{"compound": "Pb3HgTe4", "space_group": "P-1", "system": "ordered, space group C2/m", "method": "MGGAC", "computed band gap [eV]": 0.23}
{"compound": "Mn3Co4", "space_group": "I4mm", "method": "PBEsol", "formation energy [eV/atom]": 0.10}
{"compound": "Ti2MoS6", "system": "2D sheet", "method": "PBEsol", "computed band gap [eV]": 0.00}
{"compound": "PtCu3Al6", "space_group": "P3m1", "method": "revTPSS", "density of states within about 0.2 eV of the Fermi level [states/eV per atom]": 0.284}